First-principles data

Al3CuAs2Se2 (P-4m2); r2SCAN+rVV10; ρ 4.27 g/cc; decomposition energy ΔEd (compound minus competing phases) 10 meV/atom; atomization energy per atom 4.02 eV per atom
Pd2Te (Pnma); DFT (r2SCAN); ρ 9.89 g/cc; atomization energy per atom 3.80 eV per atom; density of states at the Fermi level 0.49 per eV per atom
Fe4CoZnO8 (R3m); DFT (r2SCAN); ρ 5.36 g/cc; decomposition energy ΔEd (compound minus competing phases) 19 meV/atom; atomization energy per atom 4.99 eV per atom
Bi (Fm-3m), no spin; DFT (r2SCAN); ρ 11.08 g/cc; atomization energy per atom 1.98 eV per atom; density of states at the Fermi level 0.697 per eV per atom; vs experiment: Bi (R-3m): density = 9.78 g/cm³, cohesive energy = 50 kcal/mol, or 2.17 eV per atom (298 K)
CaTi2O5 (Pmmn); DFT (r2SCAN); ρ 3.49 g/cc; decomposition energy ΔEd (compound minus competing phases) 24 meV/atom; atomization energy per atom 6.59 eV per atom
TmPt3Ga2 (P63/mmc); DFT (r2SCAN); ρ 14.77 g/cc; decomposition energy ΔEd (compound minus competing phases) -28 meV/atom; density of states at the Fermi level 0.31 per eV per atom
Na4US5 (I4/m); DFT (r2SCAN); ρ 3.67 g/cc; decomposition energy ΔEd (compound minus competing phases) 31 meV/atom; atomization energy per atom 3.90 eV per atom
Ga2MgTe4 (I-4); DFT (r2SCAN); ρ 4.89 g/cc; decomposition energy ΔEd (compound minus competing phases) -7 meV/atom; atomization energy per atom 2.95 eV per atom
AgCo6Y12 (Im-3); DFT (r2SCAN); ρ 5.56 g/cc; decomposition energy ΔEd (compound minus competing phases) 32 meV/atom; atomization energy per atom 4.32 eV per atom; density of states at the Fermi level 0.84 per eV per atom
SrLaScTiO6 (Pc), no spin; DFT (r2SCAN); ρ 5.47 g/cc; atomization energy per atom 6.79 eV per atom
FeZr2Si2 (C2/m); DFT (r2SCAN); ρ 6.00 g/cc; decomposition energy ΔEd (compound minus competing phases) 12 meV/atom; atomization energy per atom 5.88 eV per atom; density of states at the Fermi level 0.45 per eV per atom
Zr2YN3 (I4/mmm); DFT-PBEsol; ρ 6.93 g/cc; decomposition energy ΔEd (compound minus competing phases) 42 meV/atom; density of states at the Fermi level 0.26 per eV per atom
VTaC2 (R-3m); DFT (r2SCAN); ρ 10.49 g/cc; density of states at the Fermi level 0.353 per eV per atom
MgAg2GeS4 (I-4); r2SCAN+rVV10; ρ 4.15 g/cc; decomposition energy ΔEd (compound minus competing phases) 18 meV/atom; atomization energy per atom 3.70 eV per atom
Ga2InTe3 (C2/m); r2SCAN+rVV10; ρ 5.44 g/cc; decomposition energy ΔEd (compound minus competing phases) 17 meV/atom; atomization energy per atom 3.09 eV per atom
GaFeMgO4 (Imma); DFT (r2SCAN); ρ 4.80 g/cc; decomposition energy ΔEd (compound minus competing phases) 59 meV/atom; atomization energy per atom 5.12 eV per atom
VZn2BiO6 (P-1); DFT (r2SCAN); ρ 6.21 g/cc; decomposition energy ΔEd (compound minus competing phases) 4 meV/atom; atomization energy per atom 4.59 eV per atom
OsZrGe (P-62m); DFT (r2SCAN); ρ 11.79 g/cc; decomposition energy ΔEd (compound minus competing phases) 21 meV/atom; atomization energy per atom 6.58 eV per atom; density of states at the Fermi level 0.44 per eV per atom
HfLa4N5 (I4); DFT (r2SCAN); ρ 7.80 g/cc; decomposition energy ΔEd (compound minus competing phases) 27 meV/atom; atomization energy per atom 6.22 eV per atom; density of states at the Fermi level 0.21 per eV per atom
Sr2LaFe3O9 (P-3m1); DFT (r2SCAN); ρ 6.02 g/cc; decomposition energy ΔEd (compound minus competing phases) -3 meV/atom; atomization energy per atom 5.60 eV per atom
Ge5Te6 (P-31c); DFT (r2SCAN); ρ 5.44 g/cc; decomposition energy ΔEd (compound minus competing phases) 53 meV/atom; atomization energy per atom 3.01 eV per atom
Ga2Mn4Tc3 (P-1); DFT (r2SCAN); ρ 8.63 g/cc; decomposition energy ΔEd (compound minus competing phases) 14 meV/atom; atomization energy per atom 4.31 eV per atom; density of states at the Fermi level 0.51 per eV per atom
Sn3PtLa3 (Pmmn); DFT (r2SCAN); ρ 7.71 g/cc; decomposition energy ΔEd (compound minus competing phases) 97 meV/atom; atomization energy per atom 4.82 eV per atom; density of states at the Fermi level 0.83 per eV per atom
rhombohedral lead(II) zirconate (R3m); DFT (r2SCAN); ρ 7.81 g/cc; decomposition energy ΔEd (compound minus competing phases) 34 meV/atom; atomization energy per atom 6.12 eV per atom; vs experiment: PbZrO3 (Pbam): density = 8.3 g/cm³